TiAgIn (C2/m), (100) surface, 14.3 Å film
functional: PBEsol+SOC
remark: doubtful
vacuum work function: 4.1 eV

Sc4Au3In (R-3m), (11-20) surface, 4.8 Å film
functional: DFT (r2SCAN)
vacuum work function: 3.9 eV

(11-20) Sn2InPd2Au surface (P-3m1, #164), 9.1 Å film
functional: hybrid DFT (HSE06)
vacuum work function: 4.6 eV

Ca4LaSe5, (001) film, about 15 Å thick ({100} on the underlying cubic axes)
functional: DFT (PBEsol)
vacuum work function: 2.8 eV

(1 0 0) Ru2CaGeAs surface (I4mm, #107), 8.4 Å film
functional: DFT (r2SCAN)
vacuum work function: 4.2 eV

(11-20) NiCoFe2 surface (R3m, #160), 4.9 Å film
functional: DFT (PBEsol)
remark: doubtful: the cells may differ in a second way, such as a distortion that only some of them made, so their differences needn't come from the stated change
vacuum work function: 4.3 eV

V2Ti3C5, (010)-oriented film, about 8 Å thick, with Ta for the outermost Ti
functional: DFT (r2SCAN)
vacuum work function: 3.7 eV

ZrHf3SeTe7, Bi_Hf center (site 1 of 3) in a sheet, 1 in 12
functional: r2SCAN+rVV10
remark: doubtful
vacuum work function: 5.2 eV

AlRu4Ta2Ti, (110)-oriented film, about 9 Å thick, with Ag for the outermost Al
functional: hybrid DFT (HSE06)
vacuum work function: 4.8 eV

(0 0 1) MnTiSc2Si2 surface (P-4m2, #115), 14.1 Å film
functional: DFT (PBEsol)
vacuum work function: 2.9 eV

(0 1 0) ScAsTe surface (Pnma, #62), 9.7 Å film
functional: WC
vacuum work function: 4.5 eV

AuCu2In4 (C2/m), (100) surface, 7.1 Å film
functional: HISS
remark: doubtful: the k-mesh, or the interpolation on it, may be too coarse
vacuum work function: 4.1 eV

Y2IrNi (P21/m), (010) surface, 6.1 Å film
functional: DFT (PBEsol)
vacuum work function: 3.6 eV

(1 1 0) AlAu4Y5 surface (P4/mmm, #123), 10.1 Å film
functional: DFT (r2SCAN)
vacuum work function: 3.4 eV

Pd6AuZn2, (010) film, about 11 Å thick ({001} on the underlying tetragonal axes), with Pt for the outermost Pd
functional: BLYP
vacuum work function: 5.3 eV

Ir3Si (I4/mcm), (101) surface, 8.7 Å film
functional: DFT (PBEsol)
vacuum work function: 5.2 eV

(1 1 0) ZnPdZrMg surface (F-43m, #216), 4.6 Å film
functional: DFT (r2SCAN)
vacuum work function: 3.9 eV

(1 1 0) TaCrC2 surface (P4/mmm, #123), 4.3 Å film
functional: HISS
remark: doubtful
vacuum work function: 3.7 eV

NbTe3, sheet
functional: DFT (r2SCAN)
vacuum work function: 4.9 eV

Ta3Mo (Pmma), (100) surface, 9.2 Å film
functional: DFT (LDA)
vacuum work function: 4.9 eV

(0 1 0) MoTi surface (Pmmn, #59), 7.9 Å film
functional: r2SCAN+rVV10
vacuum work function: 3.6 eV

(0 0 1) Sn2Lu surface (Cmcm, #63), 10.6 Å film
functional: DFT (PBEsol)
vacuum work function: 4.0 eV

Fe8Zn (I4/mmm), (110) surface, 11.9 Å film
functional: DFT (PBEsol)
vacuum work function: 4.9 eV

Ga2PAs, (0001)-oriented film, about 13 Å thick, with In for the outermost Ga
functional: WC
vacuum work function: 4.6 eV

Ir3Cu2 (R-3m), (10-11) surface, 9.2 Å film
functional: optB88-vdW
vacuum work function: 5.4 eV

(1 1 0) GaNiRhMn surface (F-43m, #216), 4.2 Å film
functional: DFT (PBEsol)
vacuum work function: 4.7 eV

(1 0 1) W6Ta surface (I4/mmm, #139), 9.4 Å film
functional: optB86b-vdW
vacuum work function: 4.3 eV

(11-20) InZnRhSr surface (R3m, #160), 4.4 Å film
functional: optPBE-vdW
vacuum work function: 3.3 eV

(1 1 0) NiIr8 surface (I4/mmm, #139), 11.4 Å film
functional: DFT (LDA)
vacuum work function: 5.9 eV

(11-20) CoFeMn2 surface (R3m, #160), 3.6 Å film
functional: DFT (PBEsol)
remark: doubtful
vacuum work function: 4.1 eV

(1 1 0) AlWTi2 surface (P4/mmm, #123), 6.8 Å film
functional: DFT (LDA)
vacuum work function: 4.8 eV

(10-10) Fe2Mg surface (P63/mmc, #194), 12.4 Å film
functional: MGGAC
vacuum work function: 3.8 eV